Within DFT (PBEsol), Re2CoGa [F-43m, No. 216] (remark: without LO-TO splitting) is found to have an ω_max(Γ) of 210 cm^-1. LiLuNiSn [F-43m, No. 216] (+2% biaxial strain parallel to (001), zero out-of-plane strain) was studied in SevenNet-l3i5 (machine-learned potential), where its lowest optical-branch frequency at the BZ center (negative for an imaginary mode) equals 105.5 cm^-1.